First-principles data

We ran HSE on cubic CsRbHgTe (#216) and found that its calculated widest gap near the Fermi level is 2.545 eV and its calculated gap between filled and empty levels is 2.545 eV. When Si substituting for As (site 1 of 4) in InAl5P2As4 (P1) (1 in 8) is calculated with HSE, the calculated widest gap near the Fermi level is 1.604 eV and the calculated gap between filled and empty levels is 0.000 eV. We ran HSE on Se at the Cl position (next to 1 Co) in tetragonal Cs3CoCl5 (#140) (1 out of 20) and found that its calculated widest gap near the Fermi level is 2.037 eV, its calculated gap between filled and empty levels is 1.773 eV, its net spin moment of the cell is 13 μB and its largest spin moment on one atom is 2.665 μB. We ran BEEF-vdW on a neutral Sn antisite on the Pb site (site 1 of 2) in triclinic Pb3CdSn2S6 (#2) (calculated in a cell of 36 atoms) and found that its calculated widest gap near the Fermi level is 0.483 eV and its calculated gap between filled and empty levels is 0.483 eV. Experiment gives AgAlS2 (chalcopyrite, I-42d) a band gap of 3.13 eV. We ran r2SCAN+D3(BJ) on trigonal AgAlS2 (#156) and found that its calculated widest gap near the Fermi level is 2.371 eV and its calculated gap between filled and empty levels is 2.371 eV. We ran PBEsol+D3(BJ) on Ge at the Ga position (site 1 of 2) in orthorhombic Ga4Al3P7 (#44) (1 out of 8) and found that its calculated widest gap near the Fermi level is 1.099 eV and its calculated gap between filled and empty levels is 0.000 eV. We ran HSE on a neutral Mn interstitial in CsLiMnTe2 (I-4m2) (45-atom cell) (remark: not the ground state) and found that its calculated widest gap near the Fermi level is 1.232 eV, its net spin moment of the cell is 48 μB and its largest spin moment on one atom is 4.623 μB. We ran HSE on a neutral In vacancy (site 1 of 2) in monoclinic In2AlP3 (#4) (calculated in a cell of 24 atoms) (remark: doubtful: the moment doesn't fit the electron count, so bands are partly filled on this k-mesh) and found that its calculated widest gap near the Fermi level is 1.433 eV, its calculated gap between filled and empty levels is 0.000 eV, its net spin moment of the cell is 1.5 μB and its largest spin moment on one atom is 0.440 μB.